Simulation summary

compound; system; theory; remark; Mo 3d5/2 core-electron binding energy (CEBE) from E_F on a scale anchored to one measured line [eV]; ΔBE(Mo 3d5/2) vs. the substrate peak [eV]; Mo 3d5/2 CLS in the initial-state approximation, relative to the substrate peak [eV]; final-state contribution to the Mo 3d5/2 core-level shift relative to the substrate peak [eV]
bare Mo(110); "surface Mo atom (bonded to 10 Mo, and to C of the adsorbate; level with the adsorbate-free surface's top heavy atom; one of 2 alike) beside the adsorbed product of the step OMe* → O* + CH3* (earlier: OMe is adsorbed alone), coverage 0.89 per nm²"; r2SCAN ΔSCF on r2SCAN+rVV10 geometries; the product may have lower forms; 227.77; -0.12; 0.01; -0.13